According to r2SCAN ΔSCF, the N–N complex (NSe–NSe) in 2H-tungsten(IV) selenide [P6_3/mmc] (2H polytype, at the measured lattice, charge 0, atom: Se with 3 W at 2.54 to 2.58 Å and 2 N at 3.21 to 3.22 Å, 3.2 Å from the defect) (remark: such values missed their lab check, which had only other elements) has a Se 3d XPS chemical shift relative to the defect-free host of -0.24 eV, an initial-state term of ΔEB(Se 3d) (defective minus perfect crystal) of -0.19 eV and a screening contribution to the Se 3d binding-energy shift with respect to the pristine crystal of -0.05 eV.